First-principles data

We ran r2SCAN+D3(BJ) on monoclinic InSbTe₂S (#8) and found that its E_f is -0.33 eV atom⁻¹.
We ran r2SCAN on the tetragonal Rh₂Mg₂Sr(100) surface (#127) (7.8 Å film) and found that its mean nearest-neighbour distance is 2.618 Å, its vertical distance between the film's topmost and bottommost nuclei is 5.958 Å and its minimum nearest-neighbour distance is 2.565 Å.
When the orthorhombic NiTiSc(001) surface (#62) (7.3 Å film) is calculated with r2SCAN, the surface energy per unit area is 1.92 J/m2.
We ran r2SCAN on a Ta_Ca center in cubic RuCaBa₂O₆ (#225) (1 in 4) (remark: not the ground state) and found that its lattice constant a is 8.287 Å, its average distance from the dopant site to its 6 nearest neighbors is 2.022 Å and its ΔV/V (per-atom volumes) is -2.020 %.
When tetragonal ZnAuMg₆ (#139) is calculated with r2SCAN, the calculated band-gap energy is 0.00 eV.
When Cd2Hg2ZnS5 (I-4m2) is calculated with r2SCAN+SOC (remark: doubtful: it includes the strain energy of another functional's geometry), the E_f is -0.62 eV atom⁻¹.
We ran vdW-DF3-opt2 on the orthorhombic Ag₂GeSSe₂(100) surface (#36) (18.2 Å film) and found that its E_vac − E_CBM is 5.01 eV.
When the trigonal Sn₆AuPt₂(101̄0) surface (#162) (17.3 Å film) is calculated with SevenNet-l3i5 (machine-learned potential), the surface energy per unit area is 0.80 J/m2.
We ran r2SCAN on orthorhombic BiGaO₄ (#65) and found that its volume is 11.8 Å³ per atom.
When HfZr3Al2 (P-3m1) is calculated with HSE06, the calculated band-gap energy is 0.00 eV.
We ran PBEsol on cubic FeTl₂LiF₆ (#225) and found that its largest local spin magnetic moment μ_spin is 4.022 μ_B.
We ran HSE06 on monoclinic GaNi₂La₂ (#15) and found that its mean density of states in a window of roughly ±0.4 eV centred on E_F is 0.521 states/eV per atom.
We ran rVV10 on a two-dimensional crystal of triclinic CoAuF₆ (#2) (2 layers) and found that its largest local spin magnetic moment μ_spin is 2.851 μ_B.
When a Sn_P center in CdGeP₂ chalcopyrite (1 in 16) is calculated with GAM (remark: doubtful), the total magnetization of the cell is 0.108 μ_B and the largest local spin magnetic moment μ_spin is 0.029 μ_B.
We ran HSE06 on a C_O center (5-fold site) in orthorhombic SnCd₂O₄ (#55) (1 in 16) and found that its substitution energy E_sub is 7.59 eV.
We ran HSE12s on the tetragonal CuCo₄Sc₅(101) surface (#123) (12.0 Å film) and found that its calculated band-gap energy is 0.00 eV.